Task: estimate the r²SCAN result for phosphorus in an interstitial position in titanium disilicide (TiSi₂) in Cmcm, orthorhombic (another low-energy site, P kicks out an Si and takes its site, P next to 3 Si and 4 Ti, host Si displaced off lattice sites, 0.35 Å from the nearest ideal Si site).
Answer: nearest P–Si separation 2.23 angstrom and nearest P–Ti separation 2.44 angstrom